formula, symmetry, system, theory, distance between the In-P neighbours that the load stretches most (at 12.5% tensile strain) [Å], distance between the In-P neighbours that the load stretches most (at 15% tensile strain) [Å], distance between the In-P neighbours that the load stretches most (at 16.2% tensile strain) [Å], distance between the In-P neighbours that the load stretches most (at 17.5% tensile strain) [Å]
InP, F-43m, "periodically ordered alloy containing 1 Bi_P per 8 P lattice sites, In8P7Bi (F-43m), uncharged cell, stretched in the [111] direction with all other strains free to relax", r²SCAN, 2.901, 3.024, 3.097, 3.204